Simulation summary

L10 CoPt [P4/mmm]
functional: PBE
formation enthalpy: -0.08 eV atom⁻¹

tin(II) oxide, isolated sheet, uniaxially strained in-plane by +1%, normal to a shortest lattice vector
functional: PBEsol
electron affinity: 3.02 eV